Computed values

| Formula | System | Functional | Remark | Result |
|---|---|---|---|---|
| H-terminated Si(110) | reaction SnCl2(g) + H* → SnHCl2* (insertion in a surface bond) at a surface Si atom, A_cell = 1.25 nm² | transition-state theory on HSE06-D3(BJ)//r²SCAN+rVV10 | not checked against measurements | log10 of the barrier-crossing rate in s⁻¹ per vacant site from the gas phase at 400 °C and 1 Torr -6.0; log10 of the barrier-crossing rate in s⁻¹ per vacant site from the gas phase at 600 °C and 1 Torr -4.3; log10 of the barrier-crossing rate in s⁻¹ per vacant site from the gas phase at 800 °C and 1 Torr -3.1; log10 of the barrier-crossing rate in s⁻¹ per vacant site from the gas phase at 1000 °C and 1 Torr -2.3; log_10 k(400 °C) for barrier crossing by the adsorbed reactant (k in s⁻¹) 0.2; log_10 k(600 °C) for barrier crossing by the adsorbed reactant (k in s⁻¹) 3.0 |
| two-atom system of uncharged Ta and Tl in free space | lowest-lying state found, unrestricted orbitals | scalar-relativistic PBE0 | unlike r2SCAN's | 2M_S at R = 2.4 Å 4 |
| adsorbed HF on β-Si3N4(0001) with surface densities of 6.0 nm⁻² OH and 6.0 nm⁻² NH | intact molecule, surface coverage 0.67 nm^-2 | r²SCAN+rVV10 | not checked against measurements; the surface is metastable, as it has a lower form | adsorbate binding energy Eb (more negative = stronger binding) -0.58 eV |
| 3C-SiC | silicon-site chromium | DD-RSH-CAM | - | distance between Cr and its nearest neighbor C in the 0 charge state 1.95 Å; Cr off-site displacement, q = 0 0.00 Å; distance between Cr and its nearest neighbor C in the -1 charge state 2.01 Å; Cr off-site displacement, q = -1 0.03 Å |
| gaseous MoOS⁻ | quartet, anion of: oxosulfidomolybdenum | r²SCAN-D4//ωB97X-D3(BJ) | the doublet is spin-contaminated, so the true gap may differ much | Eel(doublet) − Eel(quartet) 0.39 eV |
| the gas-phase protolysis SiH3N(CH3)2 + N2H4 → SiH3NHNH2 + HN(CH3)2 | - | ωB97X-D3(BJ) | - | entropy of activation at 298 K and 1 bar (singlet pathway, from separated reactants) -178.7 J/(mol K); ZPE correction to the singlet barrier height measured from the isolated reactants -2.6 kJ/mol |
| the reaction SiH2Cl* → SiHCl* + H* on Si-terminated TaSi2(10-12) | - | RPBE//rev-vdW-DF2 | further bonds break past the saddle | activation energy from the adsorbed reactant 0.05 eV |
| the gas-phase reaction SiMe3(OEt) + H2O → SiMe3(OH) + EtOH | - | ωB97M-V//PBE0-D3(BJ) | not checked against measurements; the barrier from the reactants' complex may be much higher | ΔH^‡ at 298 K for one step, referenced to isolated reactants 120.4 kJ/mol; apparent Gibbs free energy barrier of the single step at 298 K and 1 bar, relative to infinitely separated reactants 168 kJ/mol; apparent Gibbs free energy barrier of the single step at 500 K and 1 bar, relative to infinitely separated reactants 201 kJ/mol; apparent Gibbs free energy barrier of the single step at 700 K and 1 bar, relative to infinitely separated reactants 234 kJ/mol |
| antipolar orthorhombic Pbca HfO2 with cation fractions of 6.25% lanthanum and 6.25% tantalum | stress-free, Hf28La2Ta2O64 SQS supercell, one configuration | HSE06 on r²SCAN+rVV10 geometries | not checked against measurements | energy difference from the polar Pca2_1 phase, E − E(Pca2_1) -12.2 meV per formula unit |
| two-atom system of uncharged Mn and Fe in free space | lowest-lying state found, measured from the free-atom dissociation limit | scalar-relativistic MP2 | not checked against measurements | V(r = 2.2 Å) 0.095 eV |
| gaseous HfCl3(dmp) | name: trichloro(3-dimethylaminopropyl)hafnium | B2GP-PLYP-D3(BJ)//ωB97X-D3(BJ) | not checked against measurements | first vertical ionization energy 9.19 eV; adiabatic IE 7.92 eV; adiabatic electron affinity 0.23 eV; anion vertical detachment energy 0.90 eV |
| amorphous Y2Si2O7 | reaction Si-O + H2O → Si-OH + H-O of one molecule with one Si-O bond, at one 1.7 Å bond picked for a low product, with the attacked Si bonded to 4 O, and the leaving O to 2 Si and 1 Y at angles of 128° and 139° to the bond | transition-state theory on r²SCAN+rVV10 | not checked against measurements; a learned potential made the glass; other bonds change too; may be several orders of magnitude too high; the search is unsure in glasses with a metal; the highest of 3 saddles; the H passes by way of another atom; rough, as the saddle's unstable mode wasn't resolved; no tunnelling or back reaction | log10 of the reaction rate per bond in s⁻¹ at 25 °C, in equilibrium with the gas at 1 bar -16.6 |
| one Ag atom on a perfect, vacancy-free 1T-PtS2 ML sheet (freestanding) | - | rev-vdW-DF2 on r²SCAN+rVV10 geometries | not checked against measurements; the highest hop lies on one face, not in the crossing | barrier to cross the sheet from its landing position 2.91 eV |
| interstitial F in amorphous In-Ga-Zn oxide (In:Ga:Zn = 3:1:1) | charge -1, as a fluoride ion, with F bonded to Ga at 2.13 Å, In at 2.13 Å | r2SCAN | a learned potential made the glass | harmonic frequency of the defect's highest localized mode with the host clamped 371 cm-1; Bader charge of that F -0.81 e |
| clean (001) surface of silicon with 2×1 periodicity | reaction GeH4(g) → GeH3* + H* (dissociative adsorption; GeH3 goes to the Ge atom and H to the Si atom) at the two atoms of one dimer (bare Si and bare Ge), in-plane supercell area 2.36 nm² | transition-state theory on rev-vdW-DF2//r²SCAN+rVV10 | r2SCAN+rVV10 missed its lab check on barriers | base-10 logarithm of the rate constant (s⁻¹) at 800 °C, with the adsorbed state as the initial state 10.4; base-10 logarithm of the rate constant (s⁻¹) at 1000 °C, with the adsorbed state as the initial state 10.7 |
| an O vacancy near the interface of HfO2 on Si(001) | 3.8 Å into the amorphous HfO2 from interface 1, the upper (001) face of Si against HfO2, at a site bonded to 4 Hf | HISS | one site in one model; not converged with the cell's size; a lower structure may be missing; the same calculation in HSE06 missed its lab check | U_eff = E(q+1) + E(q−1) − 2E(q) at q = +1 -0.17 eV |